First-principles data

r2SCAN+rVV10 predicts that wurtzite AlN with 16.7% Sc on the cation sublattice ((0001) film at -3% biaxial strain, one quasi-random Al40Sc8N48 cell, uniform polarization reversal through the layered hexagonal structure) (remark: this method missed its lab check; real films switch at far lower fields) has an intrinsic coercive field from the path's steepest slope (forward) of 45.0 MV/cm and an intrinsic coercive field from the path's steepest slope (backward) of 45.2 MV/cm.
DFT-r2SCAN gives polar orthorhombic (Pca21) Hf$_{0.5}$Zr$_{0.5}$O$_2$ with Lu on 3.12% of the cation sites and Ta on 3.12% of the cation sites (stress-free, one quasi-random Hf15Zr15LuTaO64 cell, uniform polarization reversal through the tetragonal structure) (remark: the same calculation in r2SCAN+rVV10 missed its lab check; real films switch at far lower fields) an intrinsic coercive field from the path's steepest slope (forward) of 14.1 MV/cm and an intrinsic coercive field from the path's steepest slope (backward) of 13.9 MV/cm.